DFT results

* KCa(CO3)F (P-6m2), electrons in the conduction band: r²SCAN + spin-orbit coupling Seebeck coefficient at 900 K (doping 1e+18 per cm³) -574 μV/K, Seebeck coefficient at 900 K (doping 1e+19 per cm³) -377 μV/K, Seebeck coefficient at 900 K (doping 1e+20 per cm³) -189 μV/K
* ZnBeSe2 (Cm), holes: HSE06 + spin-orbit coupling Seebeck coefficient at 300 K (doping 1e+18 per cm³) 432 μV/K, Seebeck coefficient at 300 K (doping 1e+19 per cm³) 244 μV/K, Seebeck coefficient at 300 K (doping 1e+20 per cm³) 110 μV/K, Seebeck coefficient at 300 K (doping 1e+21 per cm³) 45 μV/K
* paradamite (Zn2(AsO4)(OH)): r2SCAN highest phonon frequency 3604 cm-1, highest longitudinal phonon frequency at gamma 3603 cm-1, mean phonon frequency 521 cm-1, Debye temperature of the mean phonon frequency 999 K, widest phonon gap 2611 cm-1, zero point energy 96.8 meV/atom
* DyVO4 (I41/a), T = 600 K: r2SCAN lattice thermal conductivity (a) 3.7 W/(m K), lattice thermal conductivity (b) 3.7 W/(m K), lattice thermal conductivity (c) 3.2 W/(m K)
* α-RuP4 (P21/c): HSE06 + spin-orbit coupling undoped Seebeck coefficient with scattering by density of states (900 K) 379 μV/K
* heterogenite-3R (CoO2H), holes: r²SCAN+U + spin-orbit coupling Seebeck coefficient at 300 K (doping 1e+18 per cm³) 751 μV/K, Seebeck coefficient at 300 K (doping 1e+19 per cm³) 553 μV/K, Seebeck coefficient at 300 K (doping 1e+20 per cm³) 355 μV/K, Seebeck coefficient at 300 K (doping 1e+21 per cm³) 158 μV/K
* K6Si2O7 (P21/c), holes: HSE06 + spin-orbit coupling (remark: The holes are so heavy that they may hop rather than move in bands, which the calculation assumes) Seebeck coefficient at 300 K (doping 1e+18 per cm³) 755 μV/K, Seebeck coefficient at 300 K (doping 1e+19 per cm³) 556 μV/K, Seebeck coefficient at 300 K (doping 1e+20 per cm³) 358 μV/K, Seebeck coefficient at 300 K (doping 1e+21 per cm³) 158 μV/K
* AuRhO2 (P63/mmc): r2SCAN rms displacement along one axis at 0 K (Au) 0.032 Å, rms displacement along one axis at 0 K (Rh) 0.028 Å, rms displacement along one axis at 0 K (O) 0.048 Å
* LaCuSb2 (P4/nmm): r²SCAN+rVV10 percent change of axes for 1 percent of volume (a) 0.24, percent change of axes for 1 percent of volume (c) 0.52
* MgAl2Te3Se (P1), at 300 K: r²SCAN+rVV10 lattice thermal conductivity 5.8 W/(m K), isotopically pure lattice thermal conductivity 6.0 W/(m K), lattice thermal conductivity in 100 nm grains 3.1 W/(m K), lattice thermal diffusivity 4.6 mm²/s, isochoric heat capacity 1.26 MJ/(m³ K), heat capacity weighted anharmonic linewidth percent of frequency 0.70
* ScAlSe3 (Ama2): r²SCAN+rVV10 energy of formation -1.47 eV/atom
* Mg5MnSb4 (P3m1): r²SCAN+rVV10 mean phonon frequency (Mg) 192 cm-1, mean phonon frequency (Mn) 138 cm-1, mean phonon frequency (Sb) 101 cm-1
* Zn3In2Se6 (R3): r2SCAN (remark: signs depend on the cell's orientation) second-harmonic coefficient (d33) 49.7 pm/V, second-harmonic coefficient (d31) -14.0 pm/V, second-harmonic coefficient (d11) 5.20 pm/V, second-harmonic coefficient (d22) -0.31 pm/V
* SrGaTaO5 (C2/c): r2SCAN mean phonon frequency (Sr) 134 cm-1, mean phonon frequency (Ga) 257 cm-1, mean phonon frequency (Ta) 179 cm-1, mean phonon frequency (O) 446 cm-1
* Ca2PtO4 (Cmmm): r²SCAN + spin-orbit coupling undoped Seebeck coefficient (a, 900 K) -60 μV/K, undoped Seebeck coefficient (b, 900 K) 756 μV/K, undoped Seebeck coefficient (c, 900 K) -182 μV/K
* BiNiB3O7 (Aem2): r²SCAN+U and HSE06 elastic constant (C44) 106 GPa, elastic constant (C55) 77.2 GPa, elastic constant (C66) 98.7 GPa
* CaLaBiTe (R3m), holes: HSE06 + spin-orbit coupling highest power factor over relaxation time (300 K) 3.1 ×10¹⁰ W/(m K² s), highest power factor over relaxation time (600 K) 10 ×10¹⁰ W/(m K² s), highest power factor over relaxation time (900 K) 18 ×10¹⁰ W/(m K² s)
* NdAuGe (P63mc), electrons in the conduction band: r²SCAN + spin-orbit coupling (remark: The undoped crystal's own electrons and holes change the coefficient by 10 μV/K or more up to 10²¹ per cm³ at 300 K, up to 10²¹ at 600 K and up to 10²¹ at 900 K, and the second set's often at heavier doping and lower temperature too. Those values hang on the overlap, and on giving electrons and holes the same relaxation time. r2SCAN can close a real gap) highest power factor over relaxation time (300 K) 1.5 ×10¹⁰ W/(m K² s), highest power factor over relaxation time (600 K) 5.1 ×10¹⁰ W/(m K² s), highest power factor over relaxation time (900 K) 7.4 ×10¹⁰ W/(m K² s)
* Ra2MnCl6 (P21/c), T = 300 K: r²SCAN+U+rVV10 median free path (heat carriers) 26 nm, median speed (heat carriers) 1.6 km/s, median lifetime (heat carriers) 15 ps
* SrCrTeO6 (P312): r2SCAN vibrational free energy (50 K) 71 meV/atom, vibrational free energy (100 K) 70 meV/atom, vibrational free energy (200 K) 61 meV/atom, vibrational free energy (298 K) 45 meV/atom, vibrational free energy (600 K) -39 meV/atom, vibrational free energy (1000 K) -204 meV/atom
* Cs3Lu2Cl9 (R-3c): r²SCAN+rVV10 rms displacement along one axis at 0 K (Cs) 0.051 Å, rms displacement along one axis at 0 K (Lu) 0.039 Å, rms displacement along one axis at 0 K (Cl) 0.064 Å
* Sc2(SeO3)3 (P63/m), holes: HSE06 + spin-orbit coupling (remark: The holes are so heavy that they may hop rather than move in bands, which the calculation assumes) Seebeck coefficient at 900 K (doping 1e+18 per cm³) 833 μV/K, Seebeck coefficient at 900 K (doping 1e+19 per cm³) 635 μV/K, Seebeck coefficient at 900 K (doping 1e+20 per cm³) 436 μV/K, Seebeck coefficient at 900 K (doping 1e+21 per cm³) 236 μV/K
* InAlWO6 (P-31c): r2SCAN static permittivity 22.0
* Sr2LaGaO5 (Fmmm): HSE06 electronic permittivity 3.73, refractive index 1.93, birefringence 0.009, reflectance below the gap 0.101, electronic polarisability 15.0 Å³ per formula unit
* Zn2TeSe (R3m), T = 600 K: r²SCAN+rVV10 cubic forces at classical thermal displacements percent of harmonic 29, four phonon percent of heat carrying phonons scattering 28, tunnelling percent of conductivity 2
* CsLuCdTe3 (Cmcm), holes: HSE06 + spin-orbit coupling Seebeck coefficient at 600 K (doping 1e+18 per cm³) 512 μV/K, Seebeck coefficient at 600 K (doping 1e+19 per cm³) 317 μV/K, Seebeck coefficient at 600 K (doping 1e+20 per cm³) 145 μV/K, Seebeck coefficient at 600 K (doping 1e+21 per cm³) 39 μV/K
* Cu2SiSe3 (Cc): r2SCAN band gap's slope at 300 K (by vibrations at a fixed lattice) -0.13 meV/K, band gap's zero point shift (by vibrations at a fixed lattice) -37 meV, band gap's shift at 300 K (by vibrations at a fixed lattice) -58 meV
* Na2ZnSi2O6 (Fdd2), T = 300 K: r2SCAN frequency below which heat is carried (50%) 53 cm-1, frequency below which heat is carried (90%) 284 cm-1
* Ca2V2O7 (P-1), XPS O 1s signal, reference: IrO2, in space group 136: r2SCAN binding energy from the valence band top 527.78 eV, binding energy shift -2.22 eV, initial state part of the shift -3.58 eV, screening part of the shift 1.36 eV
* MgGaAlS4 (I-4), T = 300 K: r2SCAN median free path (heat carriers) 97 nm, median speed (heat carriers) 3.0 km/s, median lifetime (heat carriers) 29 ps
* BaNiTeO6 (P312): r²SCAN and r²SCAN+U largest Pockels coefficient 1.22 pm/V, largest n3r 13.0 pm/V, largest n3r over the permittivity along the field 1.11 pm/V
* SrGaAlTe4 (P4/nbm): r²SCAN+rVV10 rms displacement along one axis at 298 K (Sr) 0.133 Å, rms displacement along one axis at 298 K (Ga) 0.114 Å, rms displacement along one axis at 298 K (Al) 0.113 Å, rms displacement along one axis at 298 K (Te) 0.114 Å